[r2SCAN+U shifted to the HSE06 gap] KNiAsO4·H2O (Pmn2_1): refractive index n_a at 589 nm = 1.70, n_b(589 nm) = 1.71, refractive index at 589 nm for light polarized along c = 1.74
[r2SCAN shifted to the HSE06 gap] GaBiCa2O6 (P2_1/c): index of refraction at 589 nm along a principal axis tilted 23° from a = 2.25, n_b(589 nm) = 2.26, 589 nm refractive index for polarization 57° off the c-axis = 2.26
[r2SCAN shifted to the HSE06 gap] TaLiO3 (P4/mbm): RI at 589 nm (polarization ⊥ c) = 2.16, refractive index at 589 nm for light polarized along c = 2.15 [experiment: TaLiO3 (R3c): refractive index 2.18 (single crystal, in the basal plane, ordinary index), refractive index 2.1213 (single crystal, at 1600 nm, along c, 298 K)]
[r2SCAN+U+rVV10 shifted to the HSE06 gap] C12H18Co3N4O18 (P-1): index of refraction at 589 nm along a principal axis tilted 30° from a = 1.55, 589 nm refractive index for polarization 9° off the c-axis = 1.94, refractive index at 589 nm for light polarized at 36° to b = 1.95
[r2SCAN shifted to the HSE06 gap] Nb4Ti4Ba3O21 (C2/c): n_b(589 nm) = 2.30, 589 nm refractive index for polarization 28° off the c-axis = 2.31, index of refraction at 589 nm along a principal axis tilted 28° from a = 2.32
[r2SCAN+U+rVV10 shifted to the HSE06 gap] VTl2Br4 (Pbam): refractive index n_a at 589 nm = 2.29, n_b(589 nm) = 2.22, refractive index at 589 nm for light polarized along c = 2.23
[r2SCAN+U shifted to the HSE06 gap] MoSc3O6 (R-3): RI at 589 nm (polarization ⊥ c) = 2.20, refractive index at 589 nm for light polarized along c = 2.22
[r2SCAN shifted to the HSE06 gap] TcLiNaO4 (Cmcm): refractive index n_a at 589 nm = 1.87, n_b(589 nm) = 2.00, refractive index at 589 nm for light polarized along c = 2.00
[r2SCAN+rVV10 shifted to the HSE06 gap] EuI2 (Pnma): refractive index n_a at 589 nm = 2.00, n_b(589 nm) = 2.00, refractive index at 589 nm for light polarized along c = 2.02
[r2SCAN shifted to the HSE06 gap] RhNa2H2F8 (C2/m): index of refraction at 589 nm along a principal axis tilted 32° from a = 1.54, n_b(589 nm) = 1.60, 589 nm refractive index for polarization 57° off the c-axis = 1.60
[r2SCAN shifted to the HSE06 gap] In2Ir4SrGe4 (I-42m): RI at 589 nm (polarization ⊥ c) = 4.70, refractive index at 589 nm for light polarized along c = 4.42
[r2SCAN shifted to the HSE06 gap] HgCs3H5 (I4/mcm): RI at 589 nm (polarization ⊥ c) = 1.85, refractive index at 589 nm for light polarized along c = 1.88
[r2SCAN shifted to the HSE06 gap] PbHgCs2 (Cmcm): refractive index n_a at 589 nm = 2.38, n_b(589 nm) = 2.82, refractive index at 589 nm for light polarized along c = 2.21
[r2SCAN+rVV10 shifted to the HSE06 gap] Na2PuCl5 (Cmcm): refractive index n_a at 589 nm = 1.57, n_b(589 nm) = 1.59, refractive index at 589 nm for light polarized along c = 1.61
[r2SCAN+rVV10 shifted to the HSE06 gap] AgCs2Cl3 (Pnma): refractive index n_a at 589 nm = 1.71, n_b(589 nm) = 1.73, refractive index at 589 nm for light polarized along c = 1.71
[r2SCAN shifted to the HSE06 gap] RhSrLiF6 (P312): RI at 589 nm (polarization ⊥ c) = 1.55, refractive index at 589 nm for light polarized along c = 1.54